When trigonal Sc2AuGa3 (space group No. 156) is calculated with DFT (PBEsol), the lowest zone-centre optic mode frequency (negative when imaginary) is 96.13 cm⁻¹.
When orthorhombic In5N2P2As (space group No. 44) is calculated with DFT (PBEsol), the bulk modulus is 83 GPa.
We ran B1WC on trigonal BaGaPO (space group No. 156) and found that its calculated minimum direct band gap is 2.490 eV.
We ran r²SCAN+D3(BJ) on trigonal TeSbBr (space group No. 156) (on the lattice of TeAsBr) and found that its lowest zone-centre optic mode frequency (negative when imaginary) is 84.94 cm⁻¹.